ordered MgCu2Si0.5Ge0.5S3Se (space group #8)
functional: WC
theoretical band gap: 0.81 eV

full-Heusler GaCo2Fe, Re_Ga, 1 in 8
functional: PBEsol
substitution energy: 1.84 eV

Ni6Pd2CoFe3 (space group #6), Ga_Fe (next to 9 Ni and 3 Pd), 1 in 6
functional: PBEsol
density of states within about 0.4 eV of the Fermi level: 0.804 states/eV per atom
spin polarisation near the Fermi level: -47.78 %
net spin moment of the cell: 25.39 μB
largest spin moment on one atom: 2.921 μB

Fe2PtAl3 (space group P4/mmm), (101) surface, 11.0 Å film
functional: LDA
net magnetic moment: 0.25 μB per atom

Ta3HfSi2 (space group #42), Vac_Hf⁰, 36-atom cell, from the pure elements
functional: r²SCAN+SOC
remark: doubtful: it includes the strain energy of another functional's geometry
formation energy: 3.69 eV

Ag8Pt (space group #139)
functional: PBEsol
formation energy: 0.00 eV per atom

NbHf2CN2 (space group #107), (100)-oriented surface, 9.5 Å film
functional: HSE06
remark: doubtful: it includes the strain energy of another functional's geometry
surface energy: 3.01 J/m²

Al5V (space group #182), (10-10)-oriented surface, 12.6 Å film
functional: LDA
net magnetic moment: 0.15 μB per atom

IrTa (space group #123), (110)-oriented surface, 4.0 Å film
functional: r²SCAN+SOC
work function: 4.44 eV

HfZnN2 (space group #122), Zn_Hf⁰, 32-atom cell, from the pure elements
functional: PET-OMat-S (machine-learned potential)
formation energy: 6.40 eV

RuWTi2 (space group #123), (110)-oriented surface, 8.7 Å film
functional: optB88-vdW
work function: 4.67 eV

Al16Ir7Ti6 (space group #225), Pd_Ir (site 1 of 2), 1 in 7
functional: optB86b-vdW
remark: doubtful: it includes the strain energy of another functional's geometry
substitution energy: 0.18 eV

Al3In4As2Sb5 (space group #8), Pb_In (site 3 of 4), 1 in 12
functional: PBEsol
remark: doubtful
net spin moment of the cell: 0.395 μB
largest spin moment on one atom: 0.041 μB

Sc2RuZn2 (space group I4/mmm), (101) surface, 6.3 Å film
functional: HSE06
theoretical band gap: 0.00 eV

MgBa2F6, (100) film, about 8 Å thick (on the ordered crystal's own axes), with H for the outermost F
functional: HISS
ionization potential: 5.83 eV

In3GaAl2As5P (space group Cm)
functional: r²SCAN
mean electron effective mass: 0.08 electron masses

GaPtCoMn (space group #216)
functional: PET-OMat-S (machine-learned potential)
bulk modulus: 165 GPa

ordered CrSeCl0.5I0.5 (space group #25), sheet, 2 layers
functional: MS-B86bl
largest spin moment on one atom: 3.084 μB

In3Fe (space group #136)
functional: r²SCAN
density: 7.966 g/cm³
mean distance to the nearest neighbour: 2.607 Å
lattice constant a: 6.825 Å
lattice constant c: 7.165 Å
mean distance from Fe to its 9 nearest neighbours: 2.695 Å

Cu2CoTi (space group #69)
functional: PBEsol
bulk modulus: 188 GPa

Cu3Au-type Pt3Mg, (111)-oriented surface, 9.0 Å film
functional: HSE06
remark: doubtful: it includes the strain energy of another functional's geometry
surface energy: 1.62 J/m²

Al3Ga3P2As4 (space group #25)
functional: HSE06
theoretical widest gap near the Fermi level: 2.033 eV
theoretical gap between filled and empty levels: 2.033 eV

Al2GaP3 (space group #186), Sb_P (next to 4 Al), 1 in 18
functional: GW (G₀W₀@r²SCAN)
theoretical widest gap near the Fermi level: 2.176 eV
theoretical gap between filled and empty levels: 2.176 eV

Y2ZnAl (space group Fm-3m), Ag substituting for Zn, 1 in 8
functional: vdW-DF3-opt1
remark: doubtful: it includes the strain energy of another functional's geometry
substitution energy: 0.16 eV